Simulation summary

When CH<sub>2</sub>CHCH<sub>2</sub>* → CH<sub>2</sub>CHCH* + H* on Al/Cu-terminated θ-CuAl<sub>2</sub>(101) is calculated with harmonic transition-state theory on r²SCAN+rVV10//rev-vdW-DF2 (remark: the same calculation in rev-vdW-DF2 missed its lab check on barriers), the log10 k<sub>b</sub> (s⁻¹ per site, unit coverages) at 300 °C is 4.6.
We ran PBEsol on r²SCAN geometries on interstitial Rh diffusion in TaB<sub>2</sub> (No. 191) (remark: not checked against measurements) and found that its E<sub>m</sub> in the (001) plane is 4.12 eV, its E<sub>m</sub> (3D), upper bound is 4.23 eV, its formation energy of the highest transition state for Rh migration, referenced to bulk Rh is 9.95 eV, its true interstitial energy above the ground-state configuration on a host lattice site is 3.92 eV and its E<sub>m</sub> for the direct interstitial mechanism, solute never residing on a host site is 0.22 eV.
When an O atom (bonded to 1 Ga and 2 Zn; 2.76 Å from the defect) at an O vacancy holding two H (charge +2; as one H on metal and a hydroxyl; the missing O was bonded to 3 Ga; nearest metals Ga at 1.5 Å, Zn at 2.9 Å, Ga at 3.0 Å, Ga at 3.0 Å and Ga at 3.0 Å) in amorphous indium gallium zinc oxide with an atomic ratio of In:Ga:Zn = 1:4:1 is calculated with LAK on r²SCAN geometries (remark: such values missed their lab check; a learned potential made the glass; includes a lasting rearrangement of the glass), the ¹⁷O quadrupole coupling C_Q (eQV_zz/h) is 4.61 MHz.
When MgAl<sub>2</sub>O<sub>4</sub> (No. 227) (spinel, (111)[1-10] shear, all other stress components relaxed) is calculated with RPBE, the true stress in shear at 1.4% strain is 0.95 GPa, the true stress in shear at 3.5% strain is 2.36 GPa, the true stress in shear at 7% strain is 4.59 GPa, the true stress in shear at 10.5% strain is 6.58 GPa, the true stress in shear at 14% strain is 8.25 GPa and the true stress in shear at 17.5% strain is 9.57 GPa.